Calculated properties

compound, system, theory, remark, result
amorphous In-Ga-O with In:Ga = 1:5, "O atom (bonded to 3 Ga; 4.00 Å from the defect) at an O vacancy holding one H (charge +1; as H on metal; the missing O was bonded to 4 Ga; nearest metals Ga at 1.9 Å, Ga at 2.2 Å, Ga at 2.3 Å, Ga at 2.5 Å and Ga at 3.3 Å)", r²SCAN, such values missed their lab check; a learned potential made the glass, C_Q (e²qQ/h) of ¹⁷O 2.76 MHz; quadrupole asymmetry parameter η 0.60
amorphous In-Ga oxide (In:Ga = 2:1), "O atom (bonded to 3 In; 3.07 Å from the defect) at an O vacancy holding one H (charge -1; as H on metal; the missing O was bonded to 2 In and 1 Ga; nearest metals In at 1.6 Å, Ga at 1.8 Å, In at 2.2 Å, In at 3.5 Å and In at 3.5 Å)", HSE06 on r²SCAN geometries, "such values missed their lab check; a learned potential made the glass; it may ionize in a larger cell; metals trap two of the electrons, and in HSE06 such forms are almost never as stable as charge +1", C_Q (e²qQ/h) of ¹⁷O 2.90 MHz
amorphous Ga-Zn-O with Ga:Zn = 1:1, "O atom (bonded to 1 Ga and 3 Zn; to 1 Ga and 2 Zn without the defect; 3.25 Å from the defect) at an O vacancy with one H 2.2 Å away (charge -1; as H on metal; the missing O was bonded to 2 Ga and 2 Zn; the metals nearest to the vacant site are Ga at 1.4 Å, Ga at 1.6 Å, Zn at 2.1 Å, Zn at 2.6 Å and Zn at 2.7 Å)", LAK on r²SCAN geometries, such values missed their lab check; a learned potential made the glass; metals trap two of the electrons, C_Q (e²qQ/h) of ¹⁷O 2.86 MHz